With GGA-PBE, we obtain for ordered Sc0.5In0.5N (P4/nmm) an elastic stiffness coefficient c13 of 122.2 GPa, an elastic stiffness coefficient c33 of 281.3 GPa, an elastic stiffness coefficient c44 of 130.2 GPa, a Hill-averaged Poisson ratio of 0.238, a longitudinal wave speed c_L in a polycrystal of 7.182 km s⁻¹ and a v_t (polycrystal) of 4.211 km s⁻¹. Calculations on SrCaFeNbO6 (F-43m) with GGA-PBE (remark: not the ground state) yield a cell parameter a of 7.964 Å, a volumetric mass density of 4.898 g/cm³ and a ⟨d_NN⟩ of 2.149 Å.